G0W0@ωB97X-D3(BJ)//ωB97X-D3(BJ) gives gaseous XeF (name: xenon monofluoride) (remark: not checked against measurements) a binding energy of occupied level 1, counted from the highest, with levels of like energy grouped of 12.1 eV, a binding energy of occupied level 2, counted from the highest, with levels of like energy grouped of 12.6 eV, a binding energy of occupied level 3, counted from the highest, with levels of like energy grouped of 12.9 eV, a binding energy of occupied level 4, counted from the highest, with levels of like energy grouped of 13.2 eV, a binding energy of occupied level 5, counted from the highest, with levels of like energy grouped of 14.1 eV and a binding energy of occupied level 6, counted from the highest, with levels of like energy grouped of 14.8 eV. G0W0@ωB97X-D3(BJ)//ωB97X-D3(BJ) gives gaseous GeCl2(OiPr) (name: dichloro(isopropoxo)germanium) (remark: not checked against measurements) a binding energy of occupied level 1, counted from the highest, with levels of like energy grouped of 9.2 eV, a binding energy of occupied level 2, counted from the highest, with levels of like energy grouped of 11.0 eV, a binding energy of occupied level 3, counted from the highest, with levels of like energy grouped of 11.2 eV, a binding energy of occupied level 4, counted from the highest, with levels of like energy grouped of 11.5 eV, a binding energy of occupied level 5, counted from the highest, with levels of like energy grouped of 11.8 eV and a binding energy of occupied level 6, counted from the highest, with levels of like energy grouped of 11.9 eV. G0W0@ωB97X-D3(BJ)//ωB97X-D3(BJ) predicts that gaseous PH2(NEt2) (name: (diethylamino)phosphine) has a binding energy of occupied level 1, counted from the highest, with levels of like energy grouped of 8.8 eV, a binding energy of occupied level 2, counted from the highest, with levels of like energy grouped of 9.6 eV, a binding energy of occupied level 3, counted from the highest, with levels of like energy grouped of 12.3 eV, a binding energy of occupied level 4, counted from the highest, with levels of like energy grouped of 12.3 eV, a binding energy of occupied level 5, counted from the highest, with levels of like energy grouped of 12.8 eV and a binding energy of occupied level 6, counted from the highest, with levels of like energy grouped of 13.2 eV. G0W0@ωB97X-D3(BJ)//ωB97X-D3(BJ) predicts that gaseous Pd(OH)(hfac) (name: (hexafluoroacetylacetonato)(hydroxo)palladium) (remark: not checked against measurements) has a binding energy of occupied level 1, counted from the highest, with levels of like energy grouped of 9.6 eV, a binding energy of occupied level 2, counted from the highest, with levels of like energy grouped of 10.5 eV, a binding energy of occupied level 3, counted from the highest, with levels of like energy grouped of 10.5 eV, a binding energy of occupied level 4, counted from the highest, with levels of like energy grouped of 11.0 eV, a binding energy of occupied level 5, counted from the highest, with levels of like energy grouped of 11.3 eV and a binding energy of occupied level 6, counted from the highest, with levels of like energy grouped of 11.9 eV. G0W0@ωB97X-D3(BJ)//ωB97X-D3(BJ) gives gaseous Al(iBu)3 (name: triisobutylaluminium (TIBA)) a binding energy of occupied level 1, counted from the highest, with levels of like energy grouped of 9.1 eV. G0W0@ωB97X-D3(BJ)//ωB97X-D3(BJ) gives gaseous Ru(NH2)3 (name: triamidoruthenium) (remark: not checked against measurements) a binding energy of occupied level 1, counted from the highest, with levels of like energy grouped of 8.0 eV, a binding energy of occupied level 2, counted from the highest, with levels of like energy grouped of 8.2 eV, a binding energy of occupied level 3, counted from the highest, with levels of like energy grouped of 8.4 eV, a binding energy of occupied level 4, counted from the highest, with levels of like energy grouped of 8.6 eV, a binding energy of occupied level 5, counted from the highest, with levels of like energy grouped of 9.9 eV and a binding energy of occupied level 6, counted from the highest, with levels of like energy grouped of 13.5 eV. G0W0@ωB97X-D3(BJ)//ωB97X-D3(BJ) predicts that gaseous NbCl4 (name: niobium tetrachloride) (remark: not checked against measurements) has a binding energy of occupied level 1, counted from the highest, with levels of like energy grouped of 8.2 eV, a binding energy of occupied level 2, counted from the highest, with levels of like energy grouped of 12.1 eV, a binding energy of occupied level 3, counted from the highest, with levels of like energy grouped of 12.8 eV, a binding energy of occupied level 4, counted from the highest, with levels of like energy grouped of 13.0 eV, a binding energy of occupied level 5, counted from the highest, with levels of like energy grouped of 13.5 eV and a binding energy of occupied level 6, counted from the highest, with levels of like energy grouped of 13.7 eV. G0W0@ωB97X-D3(BJ)//ωB97X-D3(BJ) predicts that gaseous ScCl2(NEtMe) (name: dichloro(ethylmethylamido)scandium) (remark: not checked against measurements) has a binding energy of occupied level 1, counted from the highest, with levels of like energy grouped of 9.1 eV, a binding energy of occupied level 2, counted from the highest, with levels of like energy grouped of 11.2 eV, a binding energy of occupied level 3, counted from the highest, with levels of like energy grouped of 11.5 eV, a binding energy of occupied level 4, counted from the highest, with levels of like energy grouped of 11.6 eV, a binding energy of occupied level 5, counted from the highest, with levels of like energy grouped of 11.9 eV and a binding energy of occupied level 6, counted from the highest, with levels of like energy grouped of 12.0 eV. G0W0@ωB97X-D3(BJ)//ωB97X-D3(BJ) gives gaseous FeH2(CO) (name: carbonyldihydridoiron) (remark: not checked against measurements; a ground state's spin is unsure) a binding energy of occupied level 1, counted from the highest, with levels of like energy grouped of 8.9 eV, a binding energy of occupied level 2, counted from the highest, with levels of like energy grouped of 9.3 eV, a binding energy of occupied level 3, counted from the highest, with levels of like energy grouped of 9.8 eV, a binding energy of occupied level 4, counted from the highest, with levels of like energy grouped of 10.1 eV, a binding energy of occupied level 5, counted from the highest, with levels of like energy grouped of 11.2 eV and a binding energy of occupied level 6, counted from the highest, with levels of like energy grouped of 11.7 eV. G0W0@ωB97X-D3(BJ)//ωB97X-D3(BJ) gives gaseous Si(O)HBr (name: bromohydridooxosilicon) a binding energy of occupied level 1, counted from the highest, with levels of like energy grouped of 11.2 eV, a binding energy of occupied level 2, counted from the highest, with levels of like energy grouped of 11.6 eV, a binding energy of occupied level 3, counted from the highest, with levels of like energy grouped of 12.0 eV, a binding energy of occupied level 4, counted from the highest, with levels of like energy grouped of 12.8 eV, a binding energy of occupied level 5, counted from the highest, with levels of like energy grouped of 13.2 eV and a binding energy of occupied level 6, counted from the highest, with levels of like energy grouped of 14.4 eV. G0W0@ωB97X-D3(BJ)//ωB97X-D3(BJ) predicts that gaseous RuCl2 (name: ruthenium dichloride) (remark: not checked against measurements) has a binding energy of occupied level 1, counted from the highest, with levels of like energy grouped of 10.2 eV, a binding energy of occupied level 2, counted from the highest, with levels of like energy grouped of 10.5 eV, a binding energy of occupied level 3, counted from the highest, with levels of like energy grouped of 10.6 eV, a binding energy of occupied level 4, counted from the highest, with levels of like energy grouped of 11.5 eV, a binding energy of occupied level 5, counted from the highest, with levels of like energy grouped of 12.1 eV and a binding energy of occupied level 6, counted from the highest, with levels of like energy grouped of 12.1 eV. G0W0@ωB97X-D3(BJ)//ωB97X-D3(BJ) gives gaseous allyl (name: allyl radical) (remark: not checked against measurements) a binding energy of occupied level 1, counted from the highest, with levels of like energy grouped of 8.1 eV, a binding energy of occupied level 2, counted from the highest, with levels of like energy grouped of 10.7 eV, a binding energy of occupied level 3, counted from the highest, with levels of like energy grouped of 11.8 eV, a binding energy of occupied level 4, counted from the highest, with levels of like energy grouped of 13.2 eV, a binding energy of occupied level 5, counted from the highest, with levels of like energy grouped of 13.8 eV and a binding energy of occupied level 6, counted from the highest, with levels of like energy grouped of 15.2 eV. G0W0@ωB97X-D3(BJ)//ωB97X-D3(BJ) gives gaseous Te(NEt2)(OH) (name: (diethylamido)(hydroxo)tellurium) a binding energy of occupied level 1, counted from the highest, with levels of like energy grouped of 8.0 eV. G0W0@ωB97X-D3(BJ)//ωB97X-D3(BJ) predicts that gaseous AsF2 (name: arsenic difluoride) (remark: not checked against measurements) has a binding energy of occupied level 1, counted from the highest, with levels of like energy grouped of 9.3 eV, a binding energy of occupied level 2, counted from the highest, with levels of like energy grouped of 13.4 eV, a binding energy of occupied level 3, counted from the highest, with levels of like energy grouped of 14.0 eV, a binding energy of occupied level 4, counted from the highest, with levels of like energy grouped of 15.0 eV, a binding energy of occupied level 5, counted from the highest, with levels of like energy grouped of 15.6 eV and a binding energy of occupied level 6, counted from the highest, with levels of like energy grouped of 15.8 eV. G0W0@ωB97X-D3(BJ)//ωB97X-D3(BJ) predicts that gaseous CH2FCHF2 (name: 1,1,2-trifluoroethane) has a binding energy of occupied level 1, counted from the highest, with levels of like energy grouped of 13.0 eV, a binding energy of occupied level 2, counted from the highest, with levels of like energy grouped of 13.9 eV, a binding energy of occupied level 3, counted from the highest, with levels of like energy grouped of 14.9 eV, a binding energy of occupied level 4, counted from the highest, with levels of like energy grouped of 15.3 eV, a binding energy of occupied level 5, counted from the highest, with levels of like energy grouped of 16.0 eV and a binding energy of occupied level 6, counted from the highest, with levels of like energy grouped of 17.6 eV. G0W0@ωB97X-D3(BJ)//ωB97X-D3(BJ) gives gaseous SnCl2(NCMe) (name: (acetonitrile)dichlorotin) a binding energy of occupied level 1, counted from the highest, with levels of like energy grouped of 9.6 eV. G0W0@ωB97X-D3(BJ)//ωB97X-D3(BJ) gives gaseous SiClBr2 (name: dibromochlorosilyl radical) (remark: not checked against measurements) a binding energy of occupied level 1, counted from the highest, with levels of like energy grouped of 9.1 eV, a binding energy of occupied level 2, counted from the highest, with levels of like energy grouped of 11.1 eV, a binding energy of occupied level 3, counted from the highest, with levels of like energy grouped of 11.3 eV, a binding energy of occupied level 4, counted from the highest, with levels of like energy grouped of 11.6 eV, a binding energy of occupied level 5, counted from the highest, with levels of like energy grouped of 11.9 eV and a binding energy of occupied level 6, counted from the highest, with levels of like energy grouped of 12.2 eV. G0W0@ωB97X-D3(BJ)//ωB97X-D3(BJ) gives gaseous SnH2 (name: tin dihydride) a binding energy of occupied level 1, counted from the highest, with levels of like energy grouped of 8.9 eV. G0W0@ωB97X-D3(BJ)//ωB97X-D3(BJ) gives gaseous GaO (name: gallium monoxide) (remark: not checked against measurements) a binding energy of occupied level 1, counted from the highest, with levels of like energy grouped of 10.4 eV, a binding energy of occupied level 2, counted from the highest, with levels of like energy grouped of 10.6 eV, a binding energy of occupied level 3, counted from the highest, with levels of like energy grouped of 10.9 eV, a binding energy of occupied level 4, counted from the highest, with levels of like energy grouped of 12.3 eV, a binding energy of occupied level 5, counted from the highest, with levels of like energy grouped of 14.1 eV and a binding energy of occupied level 6, counted from the highest, with levels of like energy grouped of 25.6 eV. G0W0@ωB97X-D3(BJ)//ωB97X-D3(BJ) predicts that gaseous As(SH)3 (name: tris(sulfanyl)arsine) has a binding energy of occupied level 1, counted from the highest, with levels of like energy grouped of 9.1 eV, a binding energy of occupied level 2, counted from the highest, with levels of like energy grouped of 10.0 eV, a binding energy of occupied level 3, counted from the highest, with levels of like energy grouped of 10.6 eV, a binding energy of occupied level 4, counted from the highest, with levels of like energy grouped of 12.2 eV, a binding energy of occupied level 5, counted from the highest, with levels of like energy grouped of 14.3 eV and a binding energy of occupied level 6, counted from the highest, with levels of like energy grouped of 14.5 eV. G0W0@ωB97X-D3(BJ)//ωB97X-D3(BJ) gives gaseous ZrCl(OH)2 (name: chlorodihydroxozirconium) (remark: not checked against measurements) a binding energy of occupied level 1, counted from the highest, with levels of like energy grouped of 7.0 eV, a binding energy of occupied level 2, counted from the highest, with levels of like energy grouped of 11.4 eV, a binding energy of occupied level 3, counted from the highest, with levels of like energy grouped of 11.5 eV, a binding energy of occupied level 4, counted from the highest, with levels of like energy grouped of 11.9 eV, a binding energy of occupied level 5, counted from the highest, with levels of like energy grouped of 12.3 eV and a binding energy of occupied level 6, counted from the highest, with levels of like energy grouped of 12.6 eV. G0W0@ωB97X-D3(BJ)//ωB97X-D3(BJ) gives gaseous SnCl2(py) (name: dichloro(pyridine)tin) a binding energy of occupied level 1, counted from the highest, with levels of like energy grouped of 8.9 eV. G0W0@ωB97X-D3(BJ)//ωB97X-D3(BJ) gives gaseous PCl2 (name: phosphorus dichloride) (remark: not checked against measurements) a binding energy of occupied level 1, counted from the highest, with levels of like energy grouped of 9.0 eV, a binding energy of occupied level 2, counted from the highest, with levels of like energy grouped of 11.3 eV, a binding energy of occupied level 3, counted from the highest, with levels of like energy grouped of 11.7 eV, a binding energy of occupied level 4, counted from the highest, with levels of like energy grouped of 12.1 eV, a binding energy of occupied level 5, counted from the highest, with levels of like energy grouped of 12.7 eV and a binding energy of occupied level 6, counted from the highest, with levels of like energy grouped of 13.3 eV. G0W0@ωB97X-D3(BJ)//ωB97X-D3(BJ) gives gaseous WOS2 (name: oxodisulfidotungsten) (remark: not checked against measurements) a binding energy of occupied level 1, counted from the highest, with levels of like energy grouped of 9.4 eV, a binding energy of occupied level 2, counted from the highest, with levels of like energy grouped of 10.2 eV, a binding energy of occupied level 3, counted from the highest, with levels of like energy grouped of 10.3 eV, a binding energy of occupied level 4, counted from the highest, with levels of like energy grouped of 11.3 eV, a binding energy of occupied level 5, counted from the highest, with levels of like energy grouped of 11.9 eV and a binding energy of occupied level 6, counted from the highest, with levels of like energy grouped of 12.2 eV. G0W0@ωB97X-D3(BJ)//ωB97X-D3(BJ) predicts that gaseous ZrCpCl2 (name: dichloro(cyclopentadienyl)zirconium) (remark: not checked against measurements) has a binding energy of occupied level 1, counted from the highest, with levels of like energy grouped of 7.0 eV, a binding energy of occupied level 2, counted from the highest, with levels of like energy grouped of 9.7 eV, a binding energy of occupied level 3, counted from the highest, with levels of like energy grouped of 10.0 eV, a binding energy of occupied level 4, counted from the highest, with levels of like energy grouped of 11.5 eV, a binding energy of occupied level 5, counted from the highest, with levels of like energy grouped of 11.7 eV and a binding energy of occupied level 6, counted from the highest, with levels of like energy grouped of 12.3 eV. G0W0@ωB97X-D3(BJ)//ωB97X-D3(BJ) gives gaseous AlMe(OH2) (name: aqua(methyl)aluminium) a binding energy of occupied level 1, counted from the highest, with levels of like energy grouped of 6.9 eV.